First-principles data

PtNb2Ti5 (I4/mmm); r2SCAN; mean Bader charge (Ti): 0.82 e; mean Bader charge (Nb): -0.77 e; mean Bader charge (Pt): -2.55 e